Calculated properties

We ran DD-PBE0 on HSE06 geometries on a cobalt atom occupying a gallium lattice site (Co_Ga) in GaAs (charge -1, spin 3/2, about Td symmetry, nucleus: Ga with 4 As at 2.45 to 2.46 Å, 8.01 Å from the atom with the most spin, mean of 12 alike) and found that its net spin within the atom's Voronoi cell is 0.003 electrons.

We ran r2SCAN on HSE06 geometries on platinum at an interstitial site (Pt_i) in 4H-SiC (4H polytype, charge -1, spin 1/2, about C1 symmetry, nucleus: C with 4 Si at 1.81 to 1.89 Å, 1.81 Å from the atom with the most spin) and found that its net spin within the atom's Voronoi cell is 0.044 electrons.

We ran r2SCAN on HSE06 geometries on the complex formed by a lanthanum atom occupying a hafnium lattice site and a titanium atom occupying a hafnium lattice site (La_Hf–Ti_Hf) in hafnon (HfSiO4) (charge +1, spin 1, about C1 symmetry, nucleus: O with 1 Si at 1.66 Å and 2 Hf at 2.20 to 2.29 Å, 8.21 Å from the atom with the most spin) and found that its net spin within the atom's Voronoi cell is 0.340 electrons.

When Ta on Hf's site next to a vacancy of O in HfZrO4 (Pc) (polar orthorhombic phase, Hf and Zr in alternate (001) planes, charge -2, spin 1/2, on the O site with 1 Hf and 2 Zr at a mean 2.11 Å, about C1 symmetry, nucleus: Hf with 7 O at 2.05 to 2.27 Å, 3.45 Å from the atom with the most spin) is calculated with HSE, the net spin within the atom's Voronoi cell is 0.001 electrons and the d-orbital spin population in the atom's PAW sphere is 0.001 electrons.

When a titanium atom occupying a gallium lattice site (Ti_Ga) in GaP (charge 0, spin 1/2, about D2 symmetry, nucleus: P with 3 Ga at 2.35 to 2.37 Å and 1 Ti at 2.42 Å, 2.42 Å from the atom with the most spin, mean of 4 alike) is calculated with HSE, the net spin within the atom's Voronoi cell is -0.004 electrons, the PAW-sphere s spin population of the atom is -0.003 electrons, the p-projected spin magnetization within the atom's PAW sphere is -0.017 electrons and the d-orbital spin population in the atom's PAW sphere is 0.005 electrons.

When the complex formed by substitutional germanium and substitutional sulfur (Ge_Si–S_Si) in Si (charge +1, spin 1/2, about C3v symmetry, nucleus: Si with 4 Si at 2.35 to 2.36 Å, 5.76 Å from the atom with the most spin, mean of 3 alike) is calculated with HSE, the net spin within the atom's Voronoi cell is 0.017 electrons, the PAW-sphere s spin population of the atom is 0.003 electrons and the p-projected spin magnetization within the atom's PAW sphere is 0.005 electrons.

We ran r2SCAN on HSE06 geometries on the complex formed by a tin atom occupying a hafnium lattice site and a zirconium atom occupying a hafnium lattice site (Sn_Hf–Zr_Hf) in m-HfO2 (charge -1, spin 1/2, about C1 symmetry, nucleus: Sn with 6 O at 2.07 to 2.36 Å, part of the defect and with the most spin) (remark: this charge is never the stable one) and found that its net spin within the atom's Voronoi cell is 0.392 electrons.

When the complex formed by a scandium atom occupying a zirconium lattice site and a missing oxygen atom (Sc_Zr–V_O) in monoclinic ZrO2 (charge 0, spin 1/2, on the O site with 3 Zr at a mean 2.09 Å, about C1 symmetry, nucleus: Zr with 7 O at 2.06 to 2.27 Å, 3.4 Å from the atom with the most spin) is calculated with PBEsol on HSE06 geometries, the net spin within the atom's Voronoi cell is 0.009 electrons.

When the complex formed by a carbon atom occupying an aluminum lattice site and a silicon atom occupying an aluminum lattice site (C_Al–Si_Al) in sapphire (Al2O3) (charge +1, spin 1/2, about C3 symmetry, nucleus: C with 3 O at 1.39 Å, part of the defect and with the most spin) is calculated with r2SCAN on HSE06 geometries, the net spin within the atom's Voronoi cell is 0.687 electrons.

We ran r2SCAN on HSE06 geometries on the complex formed by a phosphorus antisite on the indium site and a missing indium atom (P_In–V_In) in InP (charge 0, spin 1/2, about Cs symmetry, nucleus: P with 3 In at 2.55 to 2.56 Å, with the most spin) (remark: a lower, rearranged state exists) and found that its net spin within the atom's Voronoi cell is 0.714 electrons.

We ran HSE on the complex formed by an indium atom occupying a tin lattice site and hydrogen at an interstitial site (In_Sn–H_i) in tetragonal rutile SnO2 (charge +1, spin 1/2, about C1 symmetry, nucleus: Sn with 6 O at 2.05 to 2.08 Å, 4.8 Å from the atom with the most spin) and found that its net spin within the atom's Voronoi cell is 0.000 electrons.

We ran PBEsol on HSE06 geometries on the complex formed by an yttrium atom occupying a lanthanum lattice site and a missing oxygen atom (Y_La–V_O) in hexagonal La2O3 (charge +1, spin 1/2, on the O site with 6 La at a mean 2.73 Å, about Cs symmetry, nucleus: Y with 6 O at 2.19 to 2.61 Å, part of the defect, 3.97 Å from the atom with the most spin) and found that its net spin within the atom's Voronoi cell is 0.107 electrons.